Simulation summary

gaseous MoH(CO)⁺, quintet, cation of: carbonylhydridomolybdenum; ωB97X-D3(BJ); Hirshfeld charge on the Mo atom 0.86 e; Hirshfeld charge on the H atom -0.07 e; Hirshfeld charge on the carbonyl ligand 0.21 e; Hirshfeld spin population on the Mo atom 3.77; Hirshfeld spin population on the H atom 0.01; Hirshfeld spin population on the carbonyl ligand 0.22
gas-phase dissociation TiCpBr3 → TiCpBr2 + Br; B2GP-PLYP-D3(BJ)//ωB97X-D3(BJ) (remark: not checked against measurements); bond dissociation energy at 0 K 3.31 eV
gas-phase reaction InMe2(NEt2) → InMe(NEt2) + Me; a collision-limit estimate on ωB97M(2)//PBE0-D3(BJ) (remark: not checked against measurements); log10 of an upper bound on the high-pressure rate constant in s⁻¹ (200 °C) -11.5; log10 of an upper bound on the high-pressure rate constant in s⁻¹ (300 °C) -6.2; log10 of an upper bound on the high-pressure rate constant in s⁻¹ (400 °C) -2.5
4H-SiC, Cl at the C position, 4H polytype, charge 0, spin 1/2, on the hexagonal site of C, about Cs symmetry, nucleus: C with 4 Si at 1.83 to 1.90 Å, 1.83 Å from the atom with the most spin; DD-PBE0 on HSE06 geometries; isotropic ¹³C hyperfine coupling a 21.6 MHz; axial ¹³C hyperfine coupling b (A∥ = a + 2b) 2.56 MHz; net spin on the atom (in its Voronoi cell) 0.034 electrons
gaseous BHFCl⁺, doublet, cation of: chlorofluoroborane; ωB97X-D3(BJ); Hirshfeld charge on the B atom 0.45 e; Hirshfeld charge on the H atom 0.14 e; Hirshfeld charge on the F atom 0.00 e; Hirshfeld charge on the Cl atom 0.41 e; Hirshfeld spin population on the B atom 0.15; Hirshfeld spin population on the H atom 0.24
isolated Ir adatom on Ru(0001) under 3% biaxial tensile strain; r2SCAN+rVV10; distance to the nearest Ru atom (at its lowest site) 2.40 Å; height above the clean surface's outermost atom (at its lowest site) 1.61 Å; Bader charge (at its lowest site) -0.37 e; magnitude of its Hirshfeld spin moment (at its lowest site) 0.04 μB; energy in the hcp hollow less that in the fcc hollow -0.258 eV
bare β-Si3N4(0001), reaction Si2Cl6 → SiCl3* + SiCl3* (dissociative adsorption; SiCl3 = trichlorosilyl), in-plane supercell area of 1.50 nm²; transition-state theory on rev-vdW-DF2//r2SCAN+rVV10 (remark: r2SCAN+rVV10 missed its lab check on barriers); log10 of the rate constant of crossing the barrier in s⁻¹ (from the adsorbed state, 100 °C) -8.2; log10 of the rate constant of crossing the barrier in s⁻¹ (from the adsorbed state, 200 °C) -3.7; log10 of the rate constant of crossing the barrier in s⁻¹ (from the adsorbed state, 300 °C) -0.7; log10 of the rate constant of crossing the barrier in s⁻¹ (from the adsorbed state, 400 °C) 1.4
wurtzite AlN with B on 20.8% of the cation sites, stress-free, one quasi-random Al38B10N48 cell, uniform polarization reversal through the layered hexagonal structure; HSE06 on r2SCAN+rVV10 geometries (remark: not checked against measurements); switching barrier 320.5 meV per formula unit
gaseous Sb(SiMe3)3⁺, doublet, cation of: tris(trimethylsilyl)antimony; ωB97X-D3(BJ); Sb-Si distance (center to ligand) 2.547 Å; Si-Sb-Si angle 114 degrees
reaction Rh(acac)3* → Rh(CH3C(O)CHC(CH2)O)(acac)2* + H* on Rh(111) precovered with 23.5 B per nm², 1.57 nm² cell, acac: acetylacetonate; rev-vdW-DF2 (remark: this method missed its lab check on clean surfaces' barriers; the layer has a lower arrangement that the search missed; the surface itself rearranges; the search may have missed a lower arrangement of the layer; the clean surface's cell may differ in width); energy of the transition state less that on the clean surface, both relative to the gas 1.39 eV
amorphous indium gallium zinc oxide with an atomic ratio of In:Ga:Zn = 3:2:1, In atom (bonded to 6 O; 3.70 Å from the defect) at an O vacancy (charge 0; the missing O was bonded to 2 In, 1 Ga and 1 Zn; nearest metals Zn at 1.7 Å, Ga at 1.7 Å, In at 2.6 Å, In at 3.0 Å and In at 3.7 Å); r2SCAN meta-GGA (remark: not checked against measurements; a learned potential made the glass; with the core hole its sign may differ); initial-state In 1s binding-energy shift (relative to its element's mean in the defect-free film) -0.23 eV; initial-state In 1s binding-energy shift (relative to the same atom without the defect) 0.10 eV
gas-phase ion-pair dissociation e⁻ + LaH2(OH) → LaH(OH)⁺ + H⁻ + e⁻; PBE0-D3(BJ)//ωB97X-D3(BJ) (remark: not checked against measurements); thermochemical threshold energy at 0 K 7.43 eV